Formula & Space group & Case & Functional & n at 589 nm (for ħω < direct Eg) & Birefringence Δn at 589 nm for a photon energy below the direct gap \\
\hline
ScIn7O12 & R-3 & gap: HSE06, wavelength: 589, thickness: 500 & r2SCAN with independent particles and HSE06's gap, at 589 nm & 2.07 & 0.049 \\
Na2Li2Sr2CaSi2N6 & Cm & gap: HSE06, wavelength: 589, thickness: 500 & r2SCAN with independent particles and HSE06's gap, at 589 nm & 2.17 & 0.109 \\
Sr6Ti4IrNbV12O48 & P-1 & gap: G0W0, wavelength: 589, thickness: 500 & r2SCAN with independent particles and G0W0's gap, at 589 nm & 2.22 & 0.111 \\
modified spinel magnesium orthosilicate & - & gap: HSE06, wavelength: 589, thickness: 500 & r2SCAN with independent particles and HSE06's gap, at 589 nm & 1.67 & 0.010 \\